Crystal	Space group	Case	Theory	Remark	Result
NbW4(40-1) slab	C2/m, no. 12	-	r2SCAN	on (40−1), with the saddle 0.36 eV below the gas	ΔE‡_diss from H2O(g) (r²SCAN) 0.00 eV
Ga2SiS	I-42d, no. 122	start: r²SCAN	G₀W₀@r²SCAN	-	minimum direct gap from r²SCAN-based G₀W₀ 2.33 eV; minimum direct gap minus fundamental gap from G0W0 on top of r2SCAN 0.04 eV